Calculated properties

Compound  Symmetry  System  Theory  Remark  Result
wurtzite AlN co-doped with Mg (25% of cation sites) and Ta (12.5% of cation sites)  -  (0001) layer biaxially strained by +3%, one quasi-random Al₃₀Mg₁₂Ta₆N₄₈ structure, one polar domain  DFT-PBEsol  the same calculation in r2SCAN+rVV10 missed its lab check; functionals disagree widely  piezoelectric constant d33,f of a clamped film (along its normal) 37.02 pm/V
amorphous mixed oxide of indium, gallium and zinc in the atomic proportions 1:3:2  -  Ga atom (bonded to 4 O; 3.66 Å from the defect) at an O vacancy holding one H (charge -1; as H on metal; the missing O was bonded to 1 In, 1 Ga and 2 Zn; nearest metals Zn at 1.4 Å, Ga at 1.6 Å, Zn at 2.3 Å, In at 2.4 Å and Ga at 3.4 Å)  HSE06 on r2SCAN geometries  such values missed their lab check; a learned potential made the glass; it may ionize in a larger cell; metals trap two of the electrons, and in HSE06 such forms are almost never as stable as charge +1  quadrupole coupling C_Q of ⁷¹Ga 21.0 MHz
amorphous InGaZnO₄ (a-InGaZnO₄)  -  O atom (of a hydroxyl; neighbours Ga at 1.98 Å (which has 5 O), In at 2.20 Å (6 O), Zn at 2.30 Å (5 O); H at 0.969 Å; 0.97 Å from the defect) at interstitial H (charge +1; as a hydroxyl; nearest metals Zn at 2.5 Å, Ga at 2.5 Å, In at 2.6 Å, Zn at 2.6 Å and In at 2.9 Å), 1 eV broadening, energies calibrated against the measured ZnO peak  r2SCAN with a full core hole  not checked against measurements; a learned potential made the glass; includes a lasting rearrangement of the glass  peak cross-section of the O K-edge absorption (1st of 2 peaks) 1.19 Mb; peak cross-section of the O K-edge absorption (2nd of 2 peaks) 0.96 Mb
atomic O adsorbed on bare θ-TaN(0001), ending in Ta  -  1.12/nm² coverage  r2SCAN+rVV10  the surface is metastable, as it has a lower form  net Bader charge on the adsorbate -1.24 e; work function change on adsorption -0.06 eV; magnitude of the adsorbate's Hirshfeld spin moment 0.00 μB
bare α-Al2O3(0001)  -  ordered monolayer of the phosphonic acid C12H27O3P (R-PO(OH)2 → RPO3H* + H*, R = dodecyl, H* on a surface anion), 2.56 molecules per nm², 1 per cell  optB88-vdW on rev-vdW-DF2 geometries  not checked against measurements; protons moved, so the layer isn't quite the equation's product; includes a rearrangement of the surface  reaction energy per molecule (from the uncoated surface and the gas, negative if favourable) -5.65 eV
Ca+Ta co-substituted rocksalt GaN (cation-site fractions: 25% Ca, 12.5% Ta)  -  zero pressure, one Ga₃₀Ca₁₂Ta₆N₄₈ SQS  DFT-PBEsol  the same calculation in r2SCAN+rVV10 missed its lab check  energy relative to the wurtzite phase 245.6 meV per formula unit
orthorhombic intermetallic BaRhIn₂  Cmcm, #63  after r2SCAN structural relaxation, unit cell with a < c < b  DFT-PBEsol  -  ballistic conductance per area (across the (111) plane) 0.420 ×10¹⁵ S/m²
clean Rh(111)  -  C atom (in CH; bonded to H, and to 3 Rh of the surface) of reacted CH2 (split into CH (on Rh) and H (on Rh)), adsorption density 1.01 nm⁻²  r2SCAN+rVV10  other products may be lower  bond length C-H 1.10 Å; shortest bond length C-Rh (to the surface) 1.95 Å; longest bond length C-Rh (to the surface) 1.97 Å; height above the adsorbate-free surface's top heavy atom 1.2 Å
RhAl  Pm-3m  free-standing 2.32 nm thick (110) film, 11 atomic layers, 300 K, current along [1-10]  PBEsol + non-self-consistent spin-orbit coupling on rescaled r2SCAN geometries  not checked against measurements  ballistic conductance per width (Fermi level shifted by -0.2 eV) 10.4 G₀/nm; ballistic conductance per width (Fermi level shifted by -0.1 eV) 10.2 G₀/nm; ballistic conductance per width (Fermi level shifted by +0.1 eV) 11.3 G₀/nm; ballistic conductance per width (Fermi level shifted by +0.2 eV) 13.1 G₀/nm
gas-phase elimination of atomic chlorine from Y(SiH₃)Cl₂⁺ yielding Y(SiH₃)Cl⁺  -  -  ωB97M-V//ωB97X-D3(BJ)  not checked against measurements  dissociation energy at 0 K 3.46 eV
outward hopping of atomic N at the Ru(0001) facet  -  6 N adatoms per cell (10.5 nm⁻²), the most weakly bound one resurfacing from its preferred site at most 2.15 Å deep to its preferred surface site while the rest remain adsorbed  BEEF-vdW on rescaled rev-vdW-DF2 geometries  not checked against measurements  overall barrier (without zero-point energy) 1.24 eV
reaction MoH(Cp)* → Mo(Cp)* + H* on Si-terminated hexagonal MoSi2(10-11)  -  -  optB88-vdW//rev-vdW-DF2  the same calculation in rev-vdW-DF2 missed its lab check  activation barrier from the adsorbed reactant 0.74 eV